Computed values

With DFT (r2SCAN), we obtain for the 121Sb Mössbauer spectrum of LaRh2SnSb (P4/nmm) an isomer shift against InSb (Sb) of 2.10 mm/s, a quadrupole coupling (Sb) of 1.80 mm/s, a field gradient Vzz (Sb) of -4.11 ×10²¹ V/m² and a field gradient's asymmetry (Sb) of 0.00.

With r²SCAN+SOC, we obtain for C10H12O2S4W (P-1) a valence spin splitting of 0.00 meV, a valence spin splitting coefficient α of 0.00 eV Å, a conduction spin splitting of 0.00 meV and a conduction spin splitting coefficient α of 0.00 eV Å.

Calculations on IrPd3B2 (Pm, No. 6) with DFT (r2SCAN) yield a volume of 12.7 Å³ per atom.

Calculations on the 119Sn Mössbauer spectrum of Ba2CaGa3Sn4 (P-4m2, No. 115) with DFT (r2SCAN) yield a mean isomer shift against CaSnO3 or SnO2 of 2.32 mm/s.

Calculations on Cu2VO4(OH) (P212121, No. 19) with DFT (r2SCAN) yield a calculated band gap of 0.94 eV.

With r²SCAN+rVV10, we obtain for La4As2Cl3 (P-3m1) a mean Bader charge (La) of 1.58 e, a mean Bader charge (As) of -1.85 e and a mean Bader charge (Cl) of -0.87 e.

With DFT (r2SCAN), we obtain for Li4Y3BiS8 (R-3m, No. 166) a hole mass (in the ab plane) of 0.64 m_e and a hole mass (along c) of 1.2 m_e.

With DFT (r2SCAN), we obtain for Pd7Sb (Fm-3m, No. 225) a states at Fermi level with spin-orbit coupling of 1.09 per eV per atom.

Calculations on FePd15Sn4 (P4/mmm) with DFT (r2SCAN) yield a sizes of spin moments (with spin-orbit coupling, Fe) of 3.64 μB and a net spin moment (with spin-orbit coupling) of 4.59 μB per formula unit.

With r²SCAN+rVV10 shifted to the HSE06 gap, we obtain for CsRb2CaBr5 (Immm, No. 71) a refractive index at long wavelengths of 1.65, an electronic permittivity of 2.72, a refractive index at 589 nm of 1.68, a birefringence at long wavelengths of 0.011, a birefringence at 589 nm of 0.013 and a Abbe number of 36.

Calculations on Zr5Ir6In (Immm, No. 71) with DFT (r2SCAN) yield a plasma frequency of 3.70 eV, a rms Fermi velocity of 3.74 ×10⁵ m/s, a resistivity times mean free path of 16.0 ×10⁻¹⁶ Ω m², a lowest plasma frequency of 2.74 eV, a highest plasma frequency of 5.01 eV and a resistivity times mean free path along best axis of 9.24 ×10⁻¹⁶ Ω m².

Calculations on HfTi4Nb (P21/m, No. 11) with DFT (r2SCAN) yield a quadrupole coupling size (Nb) of 38.3 MHz and a highest NQR line (Nb) of 6.32 MHz.